RPBE ΔSCF on r²SCAN+rVV10 geometries run on clean Ir(111) surface, surface Ir atom (bonded to 9 Ir, and to N of the adsorbate; 0.1 Å above the adsorbate-free surface's top heavy atom) beside intact adsorbed NH3, adsorption density 0.98 nm⁻² finished: Ir 4f7/2 core-level binding energy relative to EF (calibrated against one experimental peak) = 60.72 eV, binding energy offset of the iridium 4f7/2 photoemission peak from the substrate's own peak = -0.09 eV